First-principles data

crystal & symmetry & theory & remark & result & experimental value \\
\hline
K5AuP2 & P63/mmc & HSE06 & - & theoretical lowest direct bandgap 1.30 eV; theoretical E$_{g}$ (with SOC) 1.24 eV & - \\
monoclinic Li$_{2}$HfWO$_{6}$ & No. 7 & r2SCAN & - & theoretical lowest direct bandgap 2.29 eV & - \\
Ga4SnSb2Te & I-4 & HSE06 & - & theoretical lowest direct bandgap 0.70 eV & - \\
Pb2Lu2O7 & Fd-3m & HSE06 & - & theoretical lowest direct bandgap 2.30 eV; theoretical E$_{g}$ (with SOC) 2.25 eV; density 9.93 g/cc; signed distance to the hull of all other phases (positive above) 48 meV/atom & - \\
orthorhombic Y$_{5}$Si$_{3}$N$_{9}$ & No. 64 & HSE06 & - & theoretical lowest direct bandgap 3.04 eV; theoretical E$_{g}$ (with SOC) 3.02 eV & - \\
rhombohedral Bi$_{3}$ScS$_{6}$ & No. 148 & HSE06+D3 & - & theoretical lowest direct bandgap 2.36 eV; theoretical E$_{g}$ (with SOC) 1.81 eV; density 5.72 g/cc; signed distance to the hull of all other phases (positive above) 82 meV/atom & - \\
spinel MnRh$_{2}$O$_{4}$ & - & HSE06 & - & theoretical lowest direct bandgap 2.72 eV & - \\
BaY2CoO5 & Pnma & HSE06 & - & theoretical lowest direct bandgap 3.91 eV; density 6.10 g/cc; signed distance to the hull of all other phases (positive above) 2 meV/atom & - \\
half-Heusler LuPtSb & F-43m & r2SCAN & - & theoretical lowest direct bandgap 0.13 eV & - \\
CaGeO$_{3}$ perovskite & No. 62 & HSE06 & - & theoretical lowest direct bandgap 3.98 eV; density 5.17 g/cc; signed distance to the hull of all other phases (positive above) 95 meV/atom & density = 5.17 g/cm³ (perovskite) \\
orthorhombic MoSeS & No. 62 & HSE06 & - & theoretical lowest direct bandgap 1.91 eV & - \\
GaAl2As3 & Cc & HSE06 & - & theoretical lowest direct bandgap 2.35 eV & - \\
monoclinic Bi$_{2}$O$_{2}$(SeO$_{4}$) & No. 15 & HSE06 & - & theoretical lowest direct bandgap 4.03 eV; theoretical E$_{g}$ (with SOC) 3.36 eV; density 7.59 g/cc; signed distance to the hull of all other phases (positive above) 15 meV/atom & - \\
orthorhombic CaPrCrO$_{4}$ & No. 36 & HSE06 & 4f levels left out & theoretical lowest direct bandgap 4.36 eV & - \\
tetragonal ordered Mg$_{0.25}$Zn$_{0.75}$Se & No. 121 & HSE06 & - & theoretical lowest direct bandgap 2.74 eV & - \\
trigonal CaGa$_{2}$Se$_{4}$ & No. 164 & HSE06 & - & theoretical lowest direct bandgap 0.82 eV & - \\